Relaxed structures from a DFT study of an N vacancy near the interface of pseudomorphic Al0.5Ga0.5N on GaN(0001)

They can include metastable forms and reference structures, such as a clean host or a free molecule. Learned potentials proposed many of the starting structures, and made any amorphous part.

A periodic cell (Al80Ga240N319, charge +1), relaxed in HSE06:
639
Lattice="12.7344 11.0283 0 -12.7344 11.0283 0 0 0 25.6158" pbc="T T T"
N 0.004 1.841 0.72
N -4.776 4.594 0.679
N -1.587 4.597 0.722
N 1.596 4.594 0.668
N 4.78 4.599 0.712
N -6.369 7.353 0.679
N -3.181 7.354 0.723
N 0 7.351 0.678
N 3.188 7.353 0.72
N 6.363 7.35 0.675
N -11.139 10.114 0.722
N -7.961 10.111 0.678
N -4.773 10.112 0.724
N -1.593 10.109 0.679
N 1.594 10.11 0.724
N 4.774 10.108 0.678
N 7.96 10.11 0.723
N 11.141 10.109 0.678
N -9.55 12.872 0.668
N -6.365 12.871 0.72
N -3.186 12.867 0.678
N 0.001 12.868 0.724
N 3.181 12.865 0.679
N 6.37 12.867 0.723
N 9.55 12.865 0.678
N -4.78 15.623 0.675
N -1.592 15.626 0.724
N 1.589 15.623 0.679
N 4.778 15.625 0.723
N -3.183 18.382 0.724
N -0.003 18.381 0.679
N 3.186 18.383 0.723
Ga -3.187 3.674 1.333
Ga 0.007 3.68 1.345
Ga 3.18 3.675 1.335
Ga -4.78 6.431 1.334
Ga -1.587 6.436 1.348
Ga 1.586 6.43 1.334
Ga -9.546 9.194 1.348
Ga -6.372 9.187 1.335
Ga -3.178 9.193 1.349
Ga -0.005 9.188 1.336
Ga 3.189 9.196 1.35
Ga 6.362 9.19 1.336
Ga 9.557 9.195 1.349
Ga -7.965 11.945 1.334
Ga -1.596 11.945 1.335
Ga 4.771 11.946 1.335
Ga 11.138 11.946 1.334
Ga -11.136 11.953 1.345
Ga -4.768 11.95 1.35
Ga 1.597 11.952 1.349
Ga 7.964 11.952 1.348
Ga -3.187 14.701 1.336
Ga 0.005 14.708 1.349
Ga 3.179 14.703 1.334
Ga 6.373 14.708 1.347
Ga -4.779 17.46 1.337
Ga -1.586 17.466 1.349
Ga 1.587 17.46 1.334
Ga 4.78 17.465 1.347
Ga -0.004 20.217 1.334
Ga 4.781 6.438 1.351
Ga -6.361 14.709 1.351
N -3.184 3.676 3.293
N 0.004 3.679 3.298
N 3.184 3.677 3.29
N -4.777 6.433 3.293
N -1.589 6.435 3.301
N 1.591 6.432 3.291
N 4.777 6.434 3.3
N -9.549 9.193 3.301
N -6.369 9.191 3.294
N -3.182 9.193 3.302
N -0.002 9.189 3.294
N 3.186 9.19 3.301
N 6.365 9.188 3.293
N 9.552 9.192 3.302
N -7.961 11.949 3.291
N -1.595 11.947 3.294
N 1.593 11.948 3.302
N 4.773 11.946 3.294
N 7.961 11.948 3.302
N 11.142 11.947 3.293
N -11.139 11.951 3.298
N -4.775 11.95 3.301
N -6.367 14.707 3.3
N -3.187 14.705 3.293
N 0 14.706 3.302
N 3.181 14.704 3.294
N 6.369 14.706 3.301
N -4.779 17.461 3.293
N -1.591 17.463 3.302
N 1.589 17.461 3.293
N 4.777 17.463 3.301
N -0.002 20.219 3.293
Ga 0 1.839 3.93
Ga -4.774 4.596 3.934
Ga -1.592 4.595 3.93
Ga 1.593 4.596 3.935
Ga 4.774 4.596 3.935
Ga -6.367 7.353 3.934
Ga -3.185 7.352 3.931
Ga 0.001 7.353 3.935
Ga 3.182 7.352 3.933
Ga 6.368 7.353 3.937
Ga -11.143 10.11 3.931
Ga -7.958 10.111 3.935
Ga -4.777 10.109 3.932
Ga -1.591 10.111 3.936
Ga 1.59 10.109 3.932
Ga 4.776 10.11 3.936
Ga 7.958 10.109 3.932
Ga 11.144 10.111 3.935
Ga -9.55 12.868 3.935
Ga -6.369 12.867 3.933
Ga -3.183 12.868 3.936
Ga -0.001 12.867 3.932
Ga 3.184 12.867 3.935
Ga 6.366 12.866 3.931
Ga 9.552 12.868 3.934
Ga -4.775 15.625 3.937
Ga -1.593 15.624 3.933
Ga 1.592 15.625 3.935
Ga 4.774 15.623 3.931
Ga -3.185 18.381 3.933
Ga 0.001 18.382 3.935
Ga 3.182 18.381 3.931
N 0 1.839 5.889
N -4.775 4.596 5.891
N -1.592 4.595 5.889
N 1.593 4.596 5.891
N 4.774 4.595 5.891
N -6.368 7.353 5.891
N -3.184 7.352 5.89
N 0.001 7.352 5.891
N 3.183 7.351 5.89
N 6.366 7.352 5.893
N -11.144 10.111 5.889
N -7.959 10.111 5.891
N -4.777 10.11 5.89
N -1.592 10.11 5.892
N 1.591 10.109 5.891
N 4.775 10.109 5.892
N 7.957 10.108 5.89
N 11.142 10.11 5.892
N -9.551 12.868 5.891
N -6.369 12.868 5.89
N -3.185 12.867 5.892
N -0.001 12.866 5.891
N 3.183 12.866 5.892
N 6.366 12.866 5.89
N 9.551 12.866 5.891
N -4.777 15.624 5.893
N -1.594 15.624 5.891
N 1.591 15.624 5.892
N 4.774 15.623 5.889
N -3.186 18.38 5.891
N -0.001 18.381 5.892
N 3.182 18.381 5.889
Ga -3.184 3.676 6.525
Ga -0.001 3.676 6.526
Ga 3.183 3.677 6.528
Ga -4.776 6.434 6.525
Ga -1.593 6.433 6.525
Ga 1.592 6.434 6.527
Ga 4.774 6.433 6.529
Ga -9.552 9.191 6.525
Ga -6.368 9.191 6.525
Ga -3.185 9.19 6.525
Ga 0 9.191 6.526
Ga 3.182 9.19 6.527
Ga 6.367 9.191 6.527
Ga 9.549 9.19 6.526
Ga -11.144 11.948 6.526
Ga -7.96 11.948 6.527
Ga -4.777 11.948 6.527
Ga -1.592 11.948 6.526
Ga 1.591 11.947 6.526
Ga 4.775 11.948 6.526
Ga 7.958 11.947 6.525
Ga 11.142 11.948 6.525
Ga -6.368 14.705 6.529
Ga -3.184 14.705 6.527
Ga -0.001 14.705 6.526
Ga 3.183 14.705 6.525
Ga 6.366 14.704 6.524
Ga -4.776 17.462 6.528
Ga -1.593 17.462 6.526
Ga 1.591 17.462 6.525
Ga 4.774 17.462 6.524
Ga 0 20.219 6.525
N -3.184 3.676 8.482
N -0.001 3.676 8.486
N 3.183 3.677 8.486
N -4.776 6.433 8.482
N -1.593 6.433 8.485
N 1.591 6.433 8.485
N 4.774 6.433 8.488
N -9.552 9.191 8.485
N -6.369 9.191 8.483
N -3.186 9.191 8.486
N -0.001 9.19 8.484
N 3.182 9.189 8.487
N 6.366 9.189 8.485
N 9.549 9.19 8.486
N -11.144 11.948 8.486
N -7.96 11.949 8.484
N -4.778 11.948 8.487
N -1.594 11.948 8.484
N 1.59 11.947 8.486
N 4.774 11.946 8.483
N 7.957 11.946 8.485
N 11.142 11.947 8.483
N -6.369 14.705 8.488
N -3.186 14.705 8.485
N -0.003 14.704 8.486
N 3.182 14.704 8.482
N 6.366 14.704 8.484
N -4.777 17.461 8.486
N -1.594 17.461 8.486
N 1.59 17.462 8.483
N 4.774 17.461 8.484
N -0.001 20.219 8.483
Ga -0.002 1.837 9.119
Ga -4.776 4.596 9.115
Ga -1.594 4.594 9.119
Ga 1.591 4.596 9.118
Ga 4.773 4.595 9.123
Ga -6.368 7.353 9.115
Ga -3.186 7.351 9.118
Ga 0 7.353 9.117
Ga 3.181 7.351 9.122
Ga 6.367 7.353 9.12
Ga -11.145 10.109 9.119
Ga -7.96 10.11 9.117
Ga -4.778 10.109 9.119
Ga -1.592 10.11 9.116
Ga 1.589 10.108 9.12
Ga 4.775 10.109 9.118
Ga 7.956 10.108 9.12
Ga 11.142 10.11 9.116
Ga -9.551 12.867 9.118
Ga -6.37 12.866 9.121
Ga -3.184 12.867 9.118
Ga -0.003 12.866 9.119
Ga 3.183 12.867 9.116
Ga 6.365 12.865 9.118
Ga 9.55 12.867 9.116
Ga -4.776 15.624 9.12
Ga -1.595 15.623 9.12
Ga 1.591 15.624 9.116
Ga 4.773 15.623 9.117
Ga -3.187 18.38 9.121
Ga -0.001 18.381 9.116
Ga 3.181 18.38 9.118
N -0.004 1.837 11.081
N -4.775 4.596 11.073
N -1.596 4.593 11.08
N 1.593 4.596 11.078
N 4.771 4.593 11.085
N 3.18 7.35 11.084
N -6.367 7.353 11.073
N -3.188 7.351 11.079
N 0.001 7.353 11.076
N 6.367 7.352 11.079
N -11.147 10.108 11.08
N -7.959 10.111 11.075
N -4.78 10.109 11.081
N -1.592 10.11 11.075
N 1.588 10.107 11.081
N 4.776 10.109 11.077
N 7.954 10.107 11.082
N 11.142 10.11 11.075
N -9.55 12.868 11.078
N -6.372 12.866 11.084
N -3.184 12.868 11.077
N -0.005 12.864 11.08
N 3.184 12.867 11.074
N 6.363 12.864 11.079
N 9.551 12.867 11.074
N -4.776 15.624 11.079
N -1.598 15.621 11.082
N 1.591 15.624 11.074
N 4.771 15.621 11.078
N -3.19 18.378 11.083
N -0.001 18.381 11.074
N 3.179 18.379 11.079
Ga -3.188 3.674 11.715
Ga -0.001 3.677 11.706
Ga 3.179 3.674 11.719
Ga -4.78 6.431 11.714
Ga -1.592 6.434 11.705
Ga 1.588 6.432 11.719
Ga 4.775 6.434 11.71
Ga -9.551 9.191 11.705
Ga -6.372 9.188 11.715
Ga -3.184 9.191 11.705
Ga -0.005 9.189 11.716
Ga 3.183 9.191 11.708
Ga 6.363 9.188 11.719
Ga 9.55 9.191 11.706
Ga -11.143 11.948 11.706
Ga -7.963 11.946 11.719
Ga -4.776 11.948 11.708
Ga -1.596 11.946 11.716
Ga 1.592 11.948 11.705
Ga 4.771 11.946 11.716
Ga 7.959 11.948 11.705
Ga 11.138 11.945 11.716
Ga -6.368 14.705 11.71
Ga -3.189 14.703 11.719
Ga 0 14.705 11.705
Ga 3.179 14.703 11.715
Ga 6.367 14.705 11.704
Ga -4.78 17.459 11.721
Ga -1.592 17.462 11.706
Ga 1.587 17.46 11.715
Ga 4.775 17.462 11.704
Ga -0.004 20.217 11.716
N -3.216 3.658 13.684
N 0.029 3.694 13.663
N 3.152 3.659 13.691
N -4.808 6.415 13.683
N 1.561 6.415 13.69
N 4.803 6.449 13.669
N -1.563 6.451 13.661
N -9.522 9.208 13.661
N -6.399 9.172 13.685
N -3.155 9.208 13.661
N -0.032 9.173 13.686
N 3.212 9.206 13.666
N 6.335 9.17 13.69
N 9.579 9.207 13.663
N -7.991 11.93 13.69
N -1.625 11.93 13.686
N 4.743 11.929 13.685
N 11.111 11.929 13.685
N -11.113 11.965 13.664
N -4.748 11.966 13.666
N 1.62 11.964 13.661
N 7.987 11.964 13.661
N -6.34 14.722 13.669
N -3.218 14.688 13.69
N 0.028 14.722 13.662
N 3.151 14.686 13.684
N 6.396 14.721 13.66
N -4.81 17.443 13.694
N 1.559 17.444 13.684
N -1.564 17.479 13.663
N 4.804 17.479 13.66
N -0.032 20.201 13.685
Ga 0 1.839 14.277
Al -4.779 4.594 14.263
Ga -1.592 4.596 14.276
Al 1.588 4.594 14.266
Ga 4.775 4.596 14.281
Al -6.371 7.35 14.263
Ga -3.184 7.353 14.276
Al -0.004 7.352 14.264
Ga 3.184 7.353 14.282
Al 6.362 7.351 14.271
Ga -11.142 10.109 14.276
Al -7.962 10.107 14.264
Ga -4.775 10.109 14.277
Al -1.596 10.109 14.263
Ga 1.591 10.111 14.277
Al 4.772 10.109 14.265
Ga 7.959 10.111 14.278
Al 11.14 10.108 14.264
Al -9.554 12.865 14.266
Ga -6.367 12.868 14.282
Al -3.187 12.865 14.265
Ga 0 12.868 14.276
Al 3.18 12.866 14.263
Ga 6.367 12.868 14.276
Al 9.548 12.865 14.263
Al -4.78 15.622 14.271
Ga -1.591 15.625 14.278
Al 1.589 15.622 14.263
Ga 4.776 15.624 14.276
Ga -3.183 18.382 14.278
Al -0.003 18.379 14.264
Ga 3.184 18.381 14.276
N 0.027 1.854 16.238
N -4.81 4.576 16.16
N -1.565 4.611 16.237
N 1.559 4.576 16.168
N 4.8 4.611 16.249
N -6.401 7.332 16.16
N -0.035 7.334 16.162
N 6.328 7.33 16.176
N -3.157 7.368 16.236
N 3.213 7.366 16.249
N -11.116 10.125 16.237
N -7.993 10.089 16.162
N -4.749 10.126 16.237
N -1.626 10.091 16.161
N 1.618 10.126 16.238
N 4.741 10.091 16.164
N 7.985 10.124 16.239
N 11.108 10.09 16.162
N -9.585 12.848 16.168
N -3.218 12.848 16.164
N 3.149 12.848 16.161
N 9.517 12.847 16.161
N -6.341 12.886 16.249
N 0.026 12.883 16.237
N 6.394 12.882 16.236
N -4.816 15.602 16.176
N -1.567 15.64 16.239
N 1.557 15.604 16.161
N 4.802 15.639 16.235
N -3.158 18.396 16.24
N -0.035 18.361 16.162
N 3.21 18.396 16.236
Ga -3.196 3.671 16.801
Al 0 3.677 16.797
Ga 3.172 3.67 16.8
Ga -4.787 6.427 16.801
Al -1.59 6.436 16.797
Ga 1.577 6.429 16.8
Al 4.776 6.43 16.808
Al -9.548 9.191 16.797
Ga -6.378 9.182 16.801
Al -3.18 9.192 16.797
Ga -0.012 9.186 16.801
Al 3.186 9.197 16.797
Ga 6.355 9.188 16.803
Al 9.555 9.194 16.798
Al -11.142 11.948 16.797
Ga -7.97 11.937 16.8
Al -4.77 11.948 16.797
Ga -1.601 11.941 16.802
Ga 4.764 11.945 16.802
Ga 11.13 11.941 16.801
Al 1.595 11.952 16.797
Al 7.962 11.951 16.798
Al -6.371 14.708 16.808
Ga -3.193 14.697 16.803
Al 0.004 14.707 16.798
Ga 3.173 14.7 16.802
Al 6.37 14.707 16.798
Ga -4.784 17.457 16.804
Al -1.588 17.465 16.798
Ga 1.581 17.455 16.802
Al 4.779 17.463 16.797
Ga -0.011 20.212 16.802
N 0.032 3.696 18.694
N 4.802 6.438 18.727
N -1.56 6.453 18.693
N -9.518 9.208 18.693
N -3.15 9.209 18.693
N 3.215 9.212 18.695
N 9.583 9.21 18.695
N -11.11 11.966 18.694
N -4.742 11.965 18.695
N 1.624 11.969 18.693
N 7.992 11.966 18.694
N -6.351 14.727 18.728
N 0.031 14.725 18.694
N 6.4 14.724 18.694
N -1.56 17.482 18.695
N 4.808 17.48 18.693
N -3.216 3.657 18.762
N 3.149 3.656 18.777
N -4.808 6.414 18.762
N 1.556 6.417 18.764
N -6.4 9.17 18.762
N -0.034 9.173 18.763
N 6.332 9.169 18.767
N -7.992 11.925 18.764
N -1.625 11.93 18.764
N 4.742 11.929 18.764
N 11.11 11.929 18.763
N -3.221 14.686 18.767
N 3.15 14.686 18.763
N -4.809 17.443 18.769
N 1.558 17.443 18.763
N -0.033 20.2 18.763
Ga 0.005 1.841 19.328
Al -4.783 4.591 19.33
Ga -1.588 4.6 19.329
Al 1.575 4.596 19.322
Al -6.374 7.346 19.329
Ga -3.179 7.355 19.33
Al -0.013 7.352 19.328
Ga 3.176 7.366 19.319
Al 6.365 7.351 19.325
Ga -11.136 10.11 19.329
Al -7.966 10.098 19.328
Ga -4.767 10.107 19.328
Al -1.6 10.107 19.329
Ga 1.594 10.12 19.328
Al 4.768 10.11 19.329
Ga 7.968 10.117 19.327
Al 11.137 10.107 19.33
Al -9.558 12.852 19.322
Ga -6.36 12.854 19.319
Al -3.189 12.862 19.329
Ga 0.007 12.873 19.33
Al 3.177 12.865 19.33
Ga 6.374 12.873 19.33
Al 9.544 12.864 19.329
Al -4.779 15.624 19.325
Ga -1.582 15.63 19.327
Al 1.586 15.621 19.33
Ga 4.782 15.628 19.331
Ga -3.173 18.388 19.33
Al -0.005 18.377 19.33
Ga 3.191 18.382 19.33
Ga 4.763 4.589 19.367
N -4.809 4.574 21.223
N 1.563 4.583 21.218
N -6.403 7.33 21.223
N -0.037 7.335 21.222
N 6.334 7.332 21.222
N -7.993 10.086 21.222
N -1.629 10.09 21.223
N 4.739 10.091 21.224
N 11.108 10.09 21.223
N -9.576 12.848 21.218
N -3.22 12.846 21.224
N 3.147 12.848 21.224
N 9.518 12.847 21.223
N -4.812 15.607 21.222
N 1.556 15.605 21.223
N -0.036 18.362 21.223
N 0.034 1.857 21.291
N -1.558 4.613 21.291
N -3.153 7.367 21.292
N 3.196 7.387 21.287
N -11.11 10.129 21.291
N -4.743 10.118 21.291
N 1.614 10.135 21.291
N 7.992 10.129 21.291
N -6.331 12.861 21.287
N 0.027 12.887 21.292
N 6.398 12.884 21.293
N -1.561 15.644 21.291
N 4.806 15.641 21.293
N -3.157 18.398 21.294
N 3.213 18.397 21.292
Ga 3.159 3.662 21.835
Ga -3.194 3.671 21.861
Al -0.001 3.676 21.862
Ga -4.786 6.426 21.862
Al -1.59 6.436 21.863
Ga 1.567 6.434 21.864
Al 4.765 6.582 21.886
Al -9.547 9.189 21.863
Ga -6.377 9.177 21.862
Al -3.176 9.187 21.863
Ga -0.015 9.188 21.862
Al 3.176 9.223 21.864
Ga 6.364 9.212 21.864
Al 9.559 9.196 21.864
Al -11.143 11.947 21.862
Ga -7.971 11.925 21.864
Al -4.753 11.926 21.864
Ga -1.597 11.94 21.862
Ga 11.132 11.942 21.861
Al 1.594 11.958 21.863
Ga 4.765 11.951 21.862
Al 7.966 11.956 21.863
Al -6.244 14.623 21.886
Ga -3.168 14.693 21.864
Al 0.009 14.71 21.863
Ga 3.174 14.701 21.862
Al 6.373 14.709 21.863
Ga -4.776 17.462 21.87
Al -1.584 17.468 21.864
Ga 1.582 17.456 21.862
Al 4.78 17.463 21.863
Ga -0.009 20.214 21.862
N 4.811 6.45 23.74
N -6.336 14.728 23.74
N -3.215 3.657 23.819
N 0.041 3.698 23.753
N 3.166 3.666 23.787
N -4.808 6.414 23.82
N 1.558 6.417 23.816
N -1.556 6.454 23.756
N -9.515 9.212 23.757
N -6.4 9.171 23.819
N -3.148 9.211 23.758
N -0.034 9.172 23.819
N 3.219 9.212 23.756
N 6.333 9.17 23.817
N 9.587 9.212 23.757
N -7.99 11.927 23.816
N -1.626 11.929 23.819
N 4.742 11.928 23.819
N 11.112 11.93 23.818
N -11.103 11.972 23.753
N -4.74 11.969 23.756
N 1.626 11.969 23.758
N 7.995 11.968 23.757
N -3.22 14.686 23.817
N 0.034 14.726 23.758
N 3.149 14.686 23.82
N 6.403 14.725 23.758
N -4.809 17.443 23.819
N 1.558 17.443 23.82
N -1.557 17.483 23.758
N 4.811 17.482 23.758
N -0.032 20.202 23.819
Ga 0.006 1.842 24.388
Al -4.778 4.593 24.397
Ga -1.586 4.599 24.388
Al 1.587 4.598 24.39
Ga 4.78 4.599 24.388
Al -6.371 7.348 24.397
Ga -3.179 7.354 24.389
Al -0.009 7.354 24.398
Ga 3.174 7.365 24.395
Al 6.374 7.357 24.401
Ga -11.135 10.113 24.388
Al -7.962 10.101 24.398
Ga -4.769 10.107 24.391
Al -1.596 10.108 24.398
Ga 1.593 10.118 24.391
Al 4.771 10.112 24.399
Ga 7.968 10.117 24.391
Al 11.141 10.11 24.397
Al -9.551 12.861 24.39
Ga -6.362 12.853 24.395
Al -3.185 12.864 24.399
Ga 0.005 12.872 24.39
Al 3.18 12.867 24.398
Ga 6.373 12.871 24.389
Al 9.549 12.866 24.397
Al -4.769 15.629 24.401
Ga -1.582 15.63 24.391
Al 1.589 15.623 24.397
Ga 4.781 15.627 24.388
Ga -3.171 18.389 24.392
Al -0.001 18.38 24.397
Ga 3.189 18.383 24.388
